Simulation summary

crystal	system	theory	remark	²⁹Si isotropic hf coupling (A_xx + A_yy + A_zz)/3 [MHz]	²⁹Si anisotropic hyperfine parameter b (with A∥ = a + 2b) [MHz]
4H-CSi	(Cl_C + B_Si) complex, 4H polytype, charge -1, spin 1/2, on the hexagonal site of C and the quasi-cubic site of Si, about C1 symmetry, nucleus: Si with 4 C at 1.88 to 1.90 Å, 2.67 Å from the atom with the most spin	HSE06 hybrid DFT	the isotropic part lacks core polarization	-10.1	-1.63